First-principles data

Within r2SCAN on HSE06 geometries, a substitutional titanium impurity at the indium site neighboring a substitutional magnesium impurity at the indium site (Ti(In)–Mg(In)) in bixbyite In2O3 [Ia-3] (charge +1, spin 1/2, on the In site with 6 O at a mean 2.18 Å and the In site with 6 O at a mean 2.19 Å, about C1 symmetry, nucleus: In with 5 O at 2.10 to 2.20 Å, 2.63 Å from the atom with the most spin) (remark: a lower, rearranged state exists; the isotropic part lacks core polarization) is found to have an A_iso(¹¹⁵In) of -123 MHz and an anisotropic ¹¹⁵In hyperfine interaction constant b (A∥ = a + 2b) of 0.87 MHz.